bare W(110) surface, reaction Hf(MeCp)2Me2 → C14H19Hf* + H* (by C-H scission; Hf(MeCp)2Me2 = dimethylbis(methylcyclopentadienyl)hafnium) at a full inhibitor layer of aniline (bound by aniline → C6H6N* + ½ H2; 2.7 per nm²), 1.48 nm² periodic slab model by r2SCAN+rVV10 -> net Bader charge of the reacting W atom at the TS 0.13 e, net Bader charge of the reacting C atom at the TS -0.16 e, net Bader charge of the reacting H atom at the TS -0.23 e